DFT results

DFT (PBEsol) predicts that the band of the symmetric Si-C stretch of CH3 bonded to Si (one mode per cell) at the reacting site after the step O-H* + SiMe3(NMe2) → O-SiMe3* + HNMe2 on hydroxylated bixbyite In2O3(111) slab carrying 3.4 bridge-bonded OH per nm² (1.8 nm² cell) (remark: not checked against measurements; the product may have lower forms; rough, from few k-points) has an infrared intensity (per cell, summed over both in-plane directions) of 0.7 km/mol.

optB88-vdW//r²SCAN+rVV10 predicts that RuO4 adsorbed on a full inhibitor layer of benzotriazole (bound by benzotriazole + NH2* → C6H4N3* + NH3; 3.4 per nm²) on amorphous Si3N4 with 4.3 NH2 and 4.3 NH per nm² (1.16 nm² cell) (remark: not checked against measurements; one patch of a glass that a learned potential made; the slab has a lower form) has a molecular adsorption energy (negative if bound) of -0.78 eV.

TASK on r²SCAN geometries gives H-substituted SnO2 (P42/mnm, O-site dopant fraction x = 3.12%, N_H = 1.7×10²¹ cm⁻³) (periodic array of neutral dopants, at the undoped r2SCAN lattice, no spin-orbit coupling) (remark: not checked against measurements) a Fermi level above the conduction band edge (undoped host with as many electrons in rigid bands) of 1.494 eV and a density of states at the Fermi level (undoped host with as many electrons in rigid bands) of 2.3e+21 per eV per cm³.

r²SCAN+rVV10 gives the reaction Zn(CH3)2(g) → ZnCH3* + CH3* (dissociative adsorption; ZnCH3 goes to the P atom and CH3 to the In atom) at two bonded surface atoms (bare In and bare P) on clean (110) face of InP (1.47 nm² cell) (remark: this method missed its lab check on barriers) an activation barrier (from the adsorbed state) of 0.42 eV, a transition-state energy (relative to the separated reactants) of -0.57 eV, a reverse barrier of 0.76 eV and an overall barrier (largest rise from any state to a later one) of 0.42 eV.

PBEsol on rescaled r²SCAN geometries predicts that the O-S pair (interstitial O and S on Cu's site) in Cu (space group Fm-3m) (108-site supercell, 3.85 Å apart, sharing 1 host neighbour, O beside 6 Cu) (remark: not checked against measurements) has a binding energy (positive if they attract) of -0.006 eV.

r2SCAN meta-GGA gives an O atom (bonded to 2 In and 1 Zn; 3.65 Å from the defect) at interstitial H (charge -1; as a hydroxyl; nearest metals In at 2.6 Å, Zn at 2.6 Å, In at 2.6 Å, Zn at 2.7 Å and In at 2.9 Å) in indium zinc oxide (amorphous, 1 In per 1 Zn) (remark: not checked against measurements; a learned potential made the glass; it may ionize in a larger cell; metals trap two of the electrons, and in HSE06 such forms are almost never as stable as charge +1; without the cell's charged background, about 0.2 eV higher per unit of positive charge; with the core hole its sign may differ) an initial-state O 1s binding-energy shift (relative to its element's mean in the defect-free film) of -0.46 eV and an initial-state O 1s binding-energy shift (relative to the same atom without the defect) of -0.14 eV.

r²SCAN+rVV10 gives an interstitial silver atom in 2H-WSe2 (space group P63/mmc) a Bader charge of the Ag atom (defect charge +1) of 0.45 e and a Bader charge of the Ag atom (defect charge 0) of 0.35 e.

r²SCAN ΔSCF on r²SCAN+rVV10 geometries predicts that an F atom (bonded to Mo; F-Mo 1.83 Å; one of 2 alike) of intact adsorbed MoF6 on monoclinic HfO2(-111) hydroxylated to 2.3 bridged and 2.3 terminal OH groups/nm² (coverage 0.76 per nm²) (remark: its lab check passed, but had no case like this; partly dissociated, with a bond stretched by over 18%) has a core-level F 1s binding energy (from the vacuum level of the adsorbate-free surface, calibrated to one measured line) of 690.05 eV.

transition-state theory on rev-vdW-DF2//r²SCAN+rVV10 gives the reaction Hf(NMe2)4 → C8H23HfN4* + H* (by C-H scission; Hf(NMe2)4 = tetrakis(dimethylamido)hafnium) at a full inhibitor layer of benzotriazole (bound by benzotriazole → C6H5N3*; 1.9 per nm²) on Ru(0001) (clean surface) (1.57 nm² cell, gas at 10 Pa) (remark: not checked against measurements; assumes that the H is carried off; with estimated vibrations) a log10 of the net rate per site in s⁻¹, ignoring competing reactions (150 °C) of -1.5, a log10 of the net rate per site in s⁻¹, ignoring competing reactions (250 °C) of -2.5 and a log10 of the net rate per site in s⁻¹, ignoring competing reactions (350 °C) of -3.2.

r²SCAN + T-matrix gives a gadolinium dopant on a magnesium site in MgO (charge +1) (remark: not checked against measurements; the defect's scattering is probably a little low; a weak resonance can come from the cell's size) a resonant phonon-scattering frequency of 3.9 THz.

rev-vdW-DF2 gives an adlayer of WCp on Si-terminated tetragonal WSi2(112) (1.24 nm² cell) (remark: at best metastable in rev-vdW-DF2; a forced packing, past saturation) a work function (4.8 per nm²) of 3.66 eV and a mean Bader charge per adsorbate (4.8 per nm²) of 0.02 e.

RPBE//r²SCAN+rVV10 gives the etch step (*Si)2(*SiH)Si(NH2) + HF(g) + H2O(g) → (*Si)(*SiH)SiF(NH2) + *SiH + H2O(g) (HF breaking the Si-Si back bond, with H2O as the proton's relay) on (100)-oriented silicon (2×1 surface, 1 NH2 + 1 H on each dimer, all NH2 on one side of the dimer row) (1.18 nm² cell) (remark: not checked against measurements) a co-adsorption energy of both molecules before reaction (negative if bound) of -0.59 eV, a reaction energy (from the separated reactants to the separated products) of -0.20 eV, a reaction energy (from the separated reactants to the separated products, at the best site found) of -0.33 eV and a reaction energy (from the separated reactants to the adsorbed products, before desorption) of -0.17 eV.